Computed values

## Ba3HfO5 (Amm2, orthorhombic)
r2SCAN results
crystal density: 6.89 g cm⁻³
formation energy with respect to competing phases: 12 meV per atom
cohesive energy of the solid: 6.23 eV per atom

## MnIrAs (F-43m, cubic)
r2SCAN results
net magnetization: 1.03 μ_B/atom

## NaInGe (P4/nmm, tetragonal)
r2SCAN results
computed band gap E_g: 0.00 eV

## LaNbF7 (P21/c, monoclinic)
HSE06+D3 results
formation energy from the elements: -3.64 eV per atom

## TiO(CO3) (P212121)
r²SCAN+rVV10 results
crystal density: 3.20 g cm⁻³
formation energy with respect to competing phases: 36 meV per atom
cohesive energy of the solid: 6.35 eV per atom

## Ga3RhO6 (R3, rhombohedral)
r²SCAN+rVV10 results
crystal density: 6.86 g cm⁻³
formation energy with respect to competing phases: 31 meV per atom
cohesive energy of the solid: 4.98 eV per atom

## Si3O6Br (C2/m, monoclinic)
DD-RSH-CAM with spin-orbit coupling results
offset of the lowest direct gap above the band gap calculated with DD-RSH-CAM: 0.00 eV

## cerium vanadate (CeVO4) (P2/c, monoclinic)
r2SCAN results
formation energy from the elements: -3.15 eV per atom

## Ga2GeO5 (Pnnm, orthorhombic)
r2SCAN results
computed minimum direct band gap: 3.29 eV

## calcium nitride (Ca3N2) (P63/mmc, hexagonal)
r2SCAN results
computed minimum direct band gap: 1.84 eV
measured: Ca3N2 (α, anti-bixbyite, Ia-3): band gap 1.55 eV

## TiMoAl2 (P21/m)
r2SCAN results
formation energy from the elements: -0.39 eV per atom

## manganese(III) fluoride (MnF3) (I41/a, tetragonal)
r²SCAN+U+rVV10 results
B_0: 48 GPa

## Ca3AsP (R3c, rhombohedral)
r2SCAN results
formation energy from the elements: -1.32 eV per atom

## Cu6Ni2Al3GeS12 (I-4, tetragonal)
r2SCAN results
crystal density: 3.97 g cm⁻³
formation energy with respect to competing phases: 21 meV per atom
cohesive energy of the solid: 4.14 eV per atom
N(E_F): 0.12 per eV per atom

## Cd2TeSe (P-4m2)
r²SCAN+rVV10 results
net magnetization: 0.00 μ_B/atom

## LiBiCu2Fe4O12 (Immm)
r2SCAN results
net magnetization: 0.70 μ_B/atom